Calculated properties

Crystal & Case & Method & Remark & Segregation energy referenced to dopants in the middle of the film (negative when segregation is favored) [eV per Gd] \\
\hline
slab model of the orthorhombic Pca21 ZrO$_{2}$ (001) surface (free-standing, 6 cation layers) & c as the polar axis, (1×2) cell, adsorbates: 2 OH⁻ (positive face) and 2 H⁺ (negative face), defects per 53 Å² cell: 2 Gd_Zr and 1 V_O, dopant site: outermost cation layer at the positive polar face & one-shot HSE06 on r2SCAN+rVV10 orbitals and geometries & the same calculation in r2SCAN+rVV10 missed its lab check; includes a lasting rearrangement of the host; the doped film is only metastable with the dopants in the middle; includes a rearrangement of a face with the dopants in the middle & -0.161 \\